First-principles data

## cubic Cu (Fm-3m), sulfur atoms randomly occupying copper lattice sites, 12.0 defects per 100 lattice sites
GGA-PBEsol results
ρ_calc: 8.41 g cm⁻³
ΔV/V_0 vs. the defect-free crystal with equal site count (uncertainty ≥ 0.5 percentage points): 4.7 %

## solid La(C9H19N2)(C5Me5)2 (C9H19N2 has SMILES CCC(=NC(C)C)[N-]C(C)C), hypothetical P21/c molecular crystal with 4 formula units in the primitive cell, packing taken from the Y analog
rev-vdW-DF2 results
D_calc: 1.321 g cm⁻³
length of the crystallographic unique axis: 26.216 Å

## W (Im-3m), randomly placed Cu atoms on W sites, 12.0 per 100 lattice sites
GGA-PBEsol results
ρ_calc: 18.6 g cm⁻³
ΔV/V_0 vs. the defect-free crystal with equal site count (uncertainty ≥ 0.5 percentage points): -2.4 %

## cubic Mo (Im-3m), copper atoms randomly occupying molybdenum lattice sites, 3.0 defects per 100 lattice sites
GGA-PBEsol results
ρ_calc: 10.4 g cm⁻³
ΔV/V_0 vs. the defect-free crystal with equal site count (uncertainty ≥ 0.5 percentage points): -0.6 %

## cubic NiAl (Pm-3m), random substitution of aluminum by vanadium, starting from ferromagnetic order, with defects on 6% of aluminum positions, or 2.8 out of 100 sites in the crystal
GGA-PBEsol results
ρ_calc: 6.16 g cm⁻³
ΔV/V_0 vs. the defect-free crystal with equal site count (uncertainty ≥ 0.5 percentage points): 0.5 %

## solid Ir(C8H13O3)3 (C8H13O3 has SMILES CC([O-])=CC(=O)OC(C)(C)C), molecular crystal, space group P21/c, 4 formula units per primitive cell, hypothetical packing copied from the Fe analogue
rev-vdW-DF2 results
D_calc: 1.675 g cm⁻³
length of the crystallographic unique axis: 16.114 Å

## monoclinic HfO2, space group P21/c, doped with praseodymium (18.8% of cation sites) and containing 4.69% compensating oxygen vacancies, cell and ions relaxed to zero stress, single Hf26Pr6O61 SQS cell
r²SCAN+rVV10 results
mass density ρ: 9.322 g cm⁻³
effective polar optical phonon frequency: 309 cm-1

## wurtzite-structure GaN containing 25 at.% strontium and 25 at.% silicon relative to total cations, cell and ions relaxed to zero stress, single Ga24Sr12Si12N48 SQS cell
r²SCAN+rVV10 results
mass density ρ: 5.077 g cm⁻³
effective polar phonon frequency perpendicular to the c axis: 437 cm-1
c-axis effective polar phonon wavenumber: 386 cm-1